At the r²SCAN molecular dynamics level, one impact of a neutral 50 eV Ar atom on clean Si0.5Ge0.5(100) with the p(2×2) buckled-dimer reconstruction (incident at 75° from the normal, on a line that passes 1.98 Å from Ge at the top and 1.95 Å from Si 0.9 Å below the top, slab at 0 K) (remark: not checked against measurements; one trajectory, not a mean) shows an off-normal exit angle of the reflected Ar projectile of 79 degrees and a lab-frame scattering angle of reflected Ar w.r.t. its incident direction of 27 degrees.
At the r²SCAN molecular dynamics level, one impact of a neutral 42 eV Ar atom on C(0001) (graphite) (incident along the normal, aimed at a point 0.1 Å from the middle of the widest gap between the top atoms, on a line that passes 1.32 Å from C at the top and 1.36 Å from C at the top, slab at 0 K) (remark: not checked against measurements; one trajectory, not a mean) shows an off-normal exit angle of the reflected Ar projectile of 4 degrees and a lab-frame scattering angle of reflected Ar w.r.t. its incident direction of 176 degrees.